Within DFT-HSE06, an In atom (bonded to 5 O at 2.11 to 2.41 Å and 1 Cl at 2.58 Å; bonded to the added Cl; 0.4 Å into the amorphous Al2O3 from the interface) at an O vacancy with added Cl (charge +1; 2.1 Å into the amorphous Al2O3 from the interface) in a stack of amorphous Al2O3 on amorphous InGaZnO4 (remark: one small model of the interface; includes a wider rearrangement of the stack) is found to have a q_IAO(In) in the ground state of 1.25 e. Within DFT-HSE06, an In atom (bonded to 6 O at 2.01 to 2.42 Å; 2.7 Å from the defect's centre; 2.6 Å into the amorphous InGa3Zn2O8 from the interface) at an O vacancy with added N (charge +5; 0.3 Å into the amorphous InGa3Zn2O8 from the interface) in a stack of a-HfO2-coated a-InGa3Zn2O8 (remark: one small model of the interface; includes a wider rearrangement of the stack; atoms move off their sites) is found to have a q_IAO(In) in the ground state of 1.20 e. An In atom (bonded to 6 O at 1.99 to 2.46 Å; 3.6 Å from the defect's centre; 6.6 Å into the amorphous In3GaZn2O8 from the other interface) at an O vacancy (charge +2; 6.8 Å into the amorphous In3GaZn2O8 from the interface) in a stack of amorphous Al2O3 on amorphous In3GaZn2O8 was studied in DFT-HSE06 (remark: one small model of the interface; includes a wider rearrangement of the stack; an unsure alignment), where its q_IAO(In) in the ground state equals 1.19 e. Within DFT-HSE06, an In atom (bonded to 5 O at 2.02 to 2.20 Å; 2.9 Å from the defect's centre; 1.1 Å into the amorphous In3GaZn2O8 from the interface) at interstitial O (charge 0; 1.0 Å into the amorphous HfO2 from the interface) in a stack of a-HfO2-coated a-In3GaZn2O8 (remark: one small model of the interface) is found to have a q_IAO(In) in the ground state of 1.20 e.